HSE06 on r2SCAN+rVV10 geometries predicts that a freestanding (111)-oriented ZrO₂ thin film 3 cation layers thick, cut from the ferroelectric orthorhombic Pca2_1 phase (polar axis: c, cell area: 46 Å², adsorbed H₂O: 4 per face, H⁺ moved from positive to negative face: 1) (remark: not checked against measurements; some molecules are loosely bound and turn easily; sensitive to the arrangement of H; the k-mesh can miss a band edge) has an electron affinity (polarization's positive face) of 1.39 eV and an electron affinity (polarization's negative face) of 0.66 eV.
r2SCAN+rVV10 predicts that the 6-cation-layer brookite TiO₂(010) slab in vacuum (HF adsorbed on both surfaces at 2 per 47 Å² each, indexed to lattice parameters 9.2, 5.4 and 5.1 Å) (remark: not checked against measurements; sensitive to the arrangement of H; the k-mesh can miss a band edge) has an electron affinity (from the bulk band edge, face with the higher vacuum level) of 5.54 eV and an electron affinity (from the bulk band edge, face with the lower vacuum level) of 5.16 eV.
HSE06 on r2SCAN+rVV10 geometries predicts that a vacuum-separated Hf₀.₅Zr₀.₅O₂ (110) slab containing 8 cation layers and constructed from the monoclinic structure (space group P21/c) (Hf planes alternating with Zr planes, each surface with 1 excess O bound as peroxo species per 38 Å² cell) (remark: not checked against measurements; the k-mesh can miss a band edge) has an electron affinity (from the bulk band edge, face with the higher vacuum level) of 1.90 eV and an electron affinity (from the bulk band edge, face with the lower vacuum level) of 1.82 eV.
one-shot HSE06 on r2SCAN+rVV10 orbitals and geometries gives a vacuum-separated HfO₂ (010) slab containing 5 cation layers and constructed from the monoclinic structure (space group P21/c) (uncovered surfaces) (remark: not checked against measurements; the k-mesh can miss a band edge) an electron affinity (from the bulk band edge, mean of both faces) of 3.22 eV.
r2SCAN+rVV10 predicts that an unsupported orthorhombic GeO₂(100) film (α-PbO₂ type, Pbcn, 6 cation layers) (H₂O adsorbed on both surfaces at 1 per 25 Å² each, indexed to lattice parameters 4.3, 5.3 and 4.8 Å) (remark: not checked against measurements; sensitive to the arrangement of H; the k-mesh can miss a band edge) has an electron affinity (from the bulk band edge, mean of both faces) of 5.33 eV.
r2SCAN+rVV10 gives c-CeO₂(110) (fluorite, Fm-3m, free-standing slab, 8 cation layers) (εxx = εyy = +2%, clean slab) (remark: not checked against measurements; the k-mesh can miss a band edge) an electron affinity (from the bulk band edge, mean of both faces) of 3.42 eV.